Calculated properties

formula & system & method & remark & stable charge state at the Ge VBM [e] & stable charge q with the Fermi energy at the bottom of the Ge conduction band [e] \\
\hline
H interstitial close to the Ge(001)/GeO2 interface & 0.1 Å into the Ge from interface 2, bonded to 1 O at charge +1, bonded to 1 O at charge -1 & HISS & one site in one model; shallow levels aren't counted; the H stays a proton, with its electrons on the stack's own atoms & 1 & -1 \\